{"formula": "bare Cu(111) versus methylated amorphous SiO2 (a model of SiOCH), with 2.8 Si-CH3 and 1.4 OH per nm²", "case": "initial uptake of (2,4-dimethylpentadienyl)(ethylcyclopentadienyl)ruthenium with no inhibitor, precursor at 10 Pa", "xc": "transition-state theory on rev-vdW-DF2//r²SCAN+rVV10 (no better than guessing on published processes)", "remark": "this method missed its lab check on sticking probabilities; first steps on ideal surfaces, not a film's selectivity; one patch of a glass that a learned potential made; the slab may have a lower form; this approach missed its lab check on selectivity; uptake on Cu(111) may be too high; uptake on SiOCH may be too low", "log10 of the uptake rate on Cu(111) over that on SiOCH (250 °C)": 3.9, "log10 of the uptake rate on Cu(111) over that on SiOCH (350 °C)": 3.1}